DFT results

Task: estimate the HSE06 hybrid DFT result for LiSr2AgP2 (Pmmn) (remark: doubtful: it includes the strain energy of another functional's geometry).
Answer: energy relative to the P-6m2 order -3.315 meV/atom

Q: What does DFT-LDA give for Ni3In2Bi (P63/mmc) (remark: doubtful: it includes the strain energy of another functional's geometry)?
A: The energy relative to the P-6m2 order is 7.898 meV/atom.

Q: What does PET-MAD-S 1.6+D3(BJ) (machine-learned potential) give for La2S2HF (Pmma)?
A: The energy relative to the P-6m2 order is 3.562 meV/atom.

Task: estimate the MS-B86bl result for Mg4Pd2GaAl (P-6) (remark: doubtful: it includes the strain energy of another functional's geometry).
Answer: energy relative to the P-6m2 order -1.623 meV/atom